Simulation summary

crystal & space group & functional & remark & result \\
\hline
KNpH$_2$Cl$_8$ & P$\bar{1}$, No. 2 & r2SCAN+rVV10 & - & largest spin moment within a sphere 2.15 μB \\
Sr$_2$Ti$_6$O$_{13}$ & C2/m, No. 12 & r2SCAN+U & - & mean Bader charge (Sr) 1.69 e; mean Bader charge (Ti) 2.25 e; mean Bader charge (O) -1.30 e \\
ScZrFeSi$_2$ & C2/m, No. 12 & r2SCAN & - & quadrupole coupling size (Zr) 10.1 MHz; highest NQR line (Zr) 2.79 MHz; field gradient Vzz (Fe) 2.83 ×10²¹ V/m²; field gradient's asymmetry (Fe) 0.44 \\
C$_4$H$_6$ClNO$_6$S$_2$ & P2$_1$2$_1$2$_1$, No. 19 & r2SCAN+rVV10 & - & electrons per atom (filled shells, C 2p) 2.7; band centre from the valence band top (filled shells, C 2p) -4.70 eV; electrons per atom (filled shells, H 1s) 0.6; band centre from the valence band top (filled shells, H 1s) -4.70 eV; electrons per atom (filled shells, O 2p) 4.7; band centre from the valence band top (filled shells, O 2p) -2.92 eV \\
Li$_2$FeCr(PO$_4$)$_2$ & P2$_1$/m, No. 11 & r2SCAN+U & - & electrons per atom (filled shells, O 2p) 5.1; band centre from the valence band top (filled shells, O 2p) -5.86 eV \\
C$_{10}$H$_{12}$N$_4$O$_5$S$_2$Zn & C2/c, No. 15 & r2SCAN+rVV10 & - & quadrupole coupling size (S) 30.0 MHz; highest NQR line (S) 16.6 MHz \\
La$_2$Zn$_4$Ga$_3$Ge & P$\bar{4}$m2, No. 115 & r2SCAN & - & states at the Fermi level per eV per atom of its element (Ge 4p) 0.26 \\
Cs3AcPu2Se6 & C2/m & r2SCAN+rVV10 & - & electrons per atom (filled shells, Cs 5p) 6.0; band centre from the valence band top (filled shells, Cs 5p) -8.95 eV; electrons per atom (filled shells, Ac 6d) 1.8; electrons per atom (filled shells, Ac 5f) 0.4; band centre from the valence band top (filled shells, Ac 5f) -2.30 eV; electrons per atom (filled shells, Pu 6d) 2.0 \\
Cu$_9$Zn$_2$Ga & P4/mmm, No. 123 & r2SCAN & - & interband ε2 (3 eV) 8.8; interband ε2 (5 eV) 6.2 \\
La2VPt3Ge4 & P-4m2 & r2SCAN & - & formation energy -0.96 eV per atom \\
Pd2OF2 & P1 & r2SCAN & - & electron mass (at 23° from [1−10]) 1.2 m_e; electron mass (at 10° from [11−1]) 3.3 m_e; electron mass (at 14° from [011]) 5.1 m_e \\
Ni$_3$P$_2$ & C2/m, No. 12 & r2SCAN & - & permittivity at 633 nm (ε1) -1.8; permittivity at 633 nm (ε2) 14 \\
MgInTe2 & R-3m & r2SCAN+rVV10 & - & states at the Fermi level per eV per atom of its element (In 5s) 0.38; states at the Fermi level per eV per atom of its element (In 5p) 0.043; states at the Fermi level per eV per atom of its element (Te 5s) 0.007; states at the Fermi level per eV per atom of its element (Te 5p) 0.23 \\
CoHf$_3$S$_6$ & R$\bar{3}$, No. 148 & r2SCAN & - & states at the Fermi level 0.31 per eV per atom \\
CeBr$_3$F & Pmma, No. 51 & r2SCAN+rVV10 & - & formation energy -2.33 eV per atom \\
SrRuIrGa$_2$ & I$\bar{4}$m2, No. 119 & r2SCAN & - & reflectance (450 nm) 45 %; reflectance (550 nm) 46 %; reflectance (633 nm) 48 %; reflectance (650 nm) 50 % \\
NdBO$_3$ & Pnma, No. 62 & r2SCAN & - & mean electron effective mass 1.80 electron masses \\
K3NaAg2H6 & P-3m1 & r2SCAN & - & electron mass (in the ab plane) 0.85 m_e; electron mass (along c) 0.95 m_e \\
Li$_2$AgSbSe$_4$ & I$\bar{4}$, No. 82 & HSE06 & - & calculated least direct gap 1.79 eV; calculated band gap with spin-orbit coupling 1.69 eV; calculated least direct gap with spin-orbit coupling 1.69 eV \\
Zr$_5$Ir$_3$ & P6$_3$/mcm, No. 193 & r2SCAN & - & plasma frequency 2.66 eV; rms Fermi velocity 2.52 ×10⁵ m/s; resistivity times mean free path 19.6 ×10⁻¹⁶ Ω m²; lowest plasma frequency 1.99 eV; highest plasma frequency 3.66 eV; resistivity times mean free path along best axis 11.6 ×10⁻¹⁶ Ω m² \\
BiSn$_5$Se$_6$ & C2/m, No. 12 & r2SCAN+rVV10 & - & permittivity at 633 nm (ε1) 13; permittivity at 633 nm (ε2) 42 \\
C$_{36}$H$_{28}$CuN$_2$O$_2$ & P$\bar{1}$, No. 2 & r2SCAN+rVV10 shifted to the HSE06 gap & - & refractive index at long wavelengths 1.89; electronic permittivity 3.57; refractive index at 589 nm 1.98; birefringence at long wavelengths 0.498; birefringence at 589 nm 0.617; Abbe number 11 \\
Rb2PbZr3O8 & R3m & r2SCAN shifted to the HSE06 gap & - & refractive index at long wavelengths 1.93; electronic permittivity 3.71; refractive index at 589 nm 1.97; birefringence at long wavelengths 0.134; birefringence at 589 nm 0.146; Abbe number 28 \\
CsPrGeI$_6$ & P312, No. 149 & HSE06 & 4f levels left out & calculated least direct gap 3.48 eV; calculated band gap with spin-orbit coupling 3.31 eV; calculated least direct gap with spin-orbit coupling 3.32 eV \\